First-principles data

r2SCAN+rVV10 predicts that the etch step (*Ge)(*Si)(*SiH)SiH + HCl(g) → (*Si)(*SiH)SiHCl + *GeH (HCl breaking the Si-Ge back bond; Ge in place of one of the site's Si neighbours) on Si(100)-(2×1) passivated with one H per dimer atom (two per dimer) (surface unit cell of 1.18 nm²) has a ΔE_ZPE for the barrier measured from the adsorbed state of -0.05 eV, a ZPE correction to the transition-state energy (vs. separated reactants) of -0.02 eV, a zero-point energy contribution to the adsorption energy prior to reaction of 0.03 eV and a ZPVE correction to ΔE_rxn (product relative to separated reactants) of 0.06 eV.

harmonic transition-state theory on rev-vdW-DF2 predicts that SiH4* → SiH3* + H* on Mo(110) precovered with 1.7 (CH3)3CN/nm² (1.75 nm² surface supercell) (remark: this method missed its lab check on clean surfaces' barriers; no saddle was found on the path) has a log10 of the reactive sticking coefficient at 300 °C, neglecting site blocking by the layer of 0.0.

LAK on r2SCAN geometries predicts that a hydroxyl's H at interstitial H (charge -1; with two electrons trapped on metals) in reduced-density amorphous InGaZnO4 (ρ = 5.24 g cm⁻³) (remark: such values missed their lab check, which had only other elements; a learned potential made the glass; some sites may ionize in a larger cell; some sites aren't minima in HSE06; most sites include a lasting rearrangement of the glass; most sites are probably less stable than at charge +1) has a ²H nuclear quadrupole coupling constant C_Q (mean absolute value, 32 sites) of 0.263 MHz, a smallest absolute ²H quadrupole coupling constant C_Q among 32 sites of 0.165 MHz, a maximum magnitude of the ²H quadrupolar coupling constant C_Q over 32 sites of 0.318 MHz, a 1σ dispersion in the magnitude of C_Q (e²qQ/h) for ²H over 32 sites of 0.042 MHz, a ²H quadrupole coupling e²qQ/h (C_Q), average magnitude over the 3 sites with the H-bearing O bonded to 1 Ga and 1 Zn of 0.269 MHz and a ²H quadrupole coupling e²qQ/h (C_Q), average magnitude over the 6 sites with the H-bearing O bonded to 2 In and 1 Zn of 0.290 MHz.

r2SCAN predicts that defect complex of an oxygen vacancy and an added hydrogen atom near the a-HfO2/a-InGaZnO4 heterointerface (0.0 Å from interface 1 on the amorphous HfO2 side) (remark: one site in one model; includes a wider rearrangement of the stack; not checked against measurements) has an energy released on binding a free H atom, with the defect in charge state +1 both before and after of 4.87 eV.

ωB97M-V/C-PCM//B3LYP-D4 predicts that the aqueous cleavage of the Si-O bond of Si(OH)3-OSi(OH)F2 (a cluster model of SiO2) by HF with H3O⁺ (3 further explicit waters, etchant at 1 mol/L, its parts already together, associative path) (remark: this method missed its lab check) has a Gibbs free energy barrier at 25 °C (largest rise from the reactants or any preceding minimum) of 70.0 kJ mol⁻¹ and a log10(k_Eyring/s⁻¹) per bond at 25 °C with 1 mol/L pre-associated etchant of 0.5.

HSE06 on r2SCAN geometries gives an O atom (bonded to 3 In and 1 Ga at 1.86 to 2.25 Å) in a-In-Ga-O (cation ratio In:Ga = 3:1) (undefected host, quenched structure no. 4) (remark: such values missed their lab check; a learned potential made the glass) a ¹⁷O quadrupole coupling C_Q (eQV_zz/h) of 3.00 MHz.

r2SCAN ΔSCF on r2SCAN+rVV10 geometries predicts that a C atom (in a molecule with no bond to the surface; bonded to 3 H and N; one of 8 alike) of intact adsorbed Sn(NMe2)4 on amorphous SiO2 with 4.1 Si-CH3 groups/nm² (adsorbed at an areal density of 0.69/nm²) (remark: not checked against measurements; one small patch, and a learned potential made the glass) has a C 1s XPS peak shift in binding energy, referenced to the C site bonded to 3 H and N in the gas-phase TDMASn precursor of -0.57 eV, a ΔBE_initial(C 1s) vs. C bonded to 3 H and N in Sn(NMe2)4(g) of -0.07 eV and a final-state (screening) part of the C 1s shift (relative to C bonded to 3 H and N in gaseous Sn(NMe2)4) of -0.50 eV.

PBEsol gives polar orthorhombic (Pca21) HfO2 with Lu on 12.5% of the cation sites and Nb on 12.5% of the cation sites (σ = 0, Hf24Lu4Nb4O64 SQS (one configuration), monodomain, direction 1 = longest axis, direction 3 = +P defined from the fluorite structure) (remark: not checked against measurements) an e33 piezoelectric coefficient of -1.39 C m⁻², an e31 piezoelectric coefficient of -1.85 C m⁻², an e32 piezoelectric coefficient of -1.53 C m⁻², an e15 piezoelectric coefficient of -0.29 C m⁻² and an e24 piezoelectric coefficient of 0.77 C m⁻².

r2SCAN + Landauer transport gives O interstitial at the asymmetric 64° (8 -9 1 12)/(3 2 -5 -18) grain boundary in hcp Ru (stability rank 1 (of 159 sites, from the most stable down) by ML interatomic potential, 0.8 solute atoms per nm² of area) (remark: this method missed its lab check on pure metals' clean boundaries) an increase in resistance-area product over the clean boundary of 0.009 fΩ m², an area-specific resistance of 0.701 fΩ m², an average probability that an electron coming from the (8 -9 1 12) grain is reflected of 53.8 %, an average probability that an electron coming from the (3 2 -5 -18) grain is reflected of 55.7 % and a Landauer conductance per unit area of 0.7811 ×10¹⁵ S/m².

r2SCAN gives Hf5GaSn3 [P63/mcm] (r2SCAN structure) a ρλ along the a axis at constant λ of 29.7 ×10⁻¹⁶ Ω m², a product of bulk resistivity and electron mean free path for current along c, with constant mean free path of 12.6 ×10⁻¹⁶ Ω m² and a ratio λ/⟨σ⟩ of mean free path to direction-averaged conductivity (constant λ) of 20.4 ×10⁻¹⁶ Ω m².

HISS gives defect complex of an oxygen vacancy and an added fluorine atom near the a-Al2O3/a-InGaZnO4 heterointerface (1.4 Å from interface 2 on the amorphous Al2O3 side) (remark: one site in one model; a nearby site is lower; a lower state of another sort isn't counted; a lower structure may be missing; not checked against measurements) an energy released on binding a free F atom, with the Fermi level at the valence-band maximum of amorphous InGaZnO4 of 2.60 eV, a binding energy of F relative to a free F atom (positive if bound), Fermi level at midgap of amorphous InGaZnO4 of 4.38 eV and an E_b(F) at E_F = E_C of a-InGaZnO4 (vs. free F atom, E_b > 0 means bound) of 6.15 eV.

PBEsol gives a free-standing 0.46 nm diameter [110] nanowire of CoAl [Pm-3m] (6 atoms per repeat, as Al3Co3) (remark: partly reconstructed from the ideal cut) a maximum magnetic moment per atomic site of 1.59 μ_B, a lowest signed atom-resolved magnetic moment (positive along the largest moment) of -0.03 μ_B and a sum of local magnetic moments per 6-atom cell of 3.03 μ_B.